## RuGa in contact with AlGaAs<sub>2</sub> (110)
DFT-r2SCAN results
interfacial energy γ: 0.89 J m-2

## PtSi on Si(110), with segregated Y
DFT-r2SCAN results
interfacial energy γ: 0.21 J m-2

## Pt7Cu on AlGaN2(000-1)
DFT-r2SCAN results
interfacial energy γ: 0.64 J m-2

## ZrB<sub>12</sub> in contact with 6H-SiC (0001)
DFT-r2SCAN results
interfacial energy γ: 1.39 J m-2

## LaB<sub>6</sub> in contact with 3C-SiC (001)
DFT-r2SCAN results
interfacial energy γ: 2.26 J m-2

## RhBi in contact with AlN (0001)
DFT-r2SCAN results
interfacial energy γ: 2.28 J m-2

## Au<sub>5</sub>Sn in contact with 4H-SiC (000-1)
DFT-r2SCAN results
interfacial energy γ: 1.20 J m-2

## ScAg4 on 6H-SiC(0001)
DFT-r2SCAN results
interfacial energy γ: 1.29 J m-2

## Pt<sub>3</sub>Ga in contact with 3C-SiC (110)
DFT-r2SCAN results
interfacial energy γ: 0.44 J m-2

## Mo<sub>3</sub>Os in contact with Si (001)
DFT-r2SCAN results
interfacial energy γ: 0.82 J m-2

## Ta<sub>2</sub>Ni in contact with β-Ga<sub>2</sub>O<sub>3</sub> (100)
DFT-r2SCAN results
interfacial energy γ: 0.21 J m-2

## Au<sub>3</sub>Cu in contact with ZnO (0001)
DFT-r2SCAN results
interfacial energy γ: 0.95 J m-2

## TaMoN in contact with β-Ga<sub>2</sub>O<sub>3</sub> (010)
DFT-r2SCAN results
interfacial energy γ: -0.55 J m-2

## Zr<sub>3</sub>In in contact with diamond (111)
DFT-r2SCAN results
interfacial energy γ: 1.00 J m-2

## α-FeSi<sub>2</sub> in contact with GaN (0001)
DFT-r2SCAN results
interfacial energy γ: 1.12 J m-2

## NbO in contact with InP (001)
DFT-r2SCAN results
interfacial energy γ: -0.35 J m-2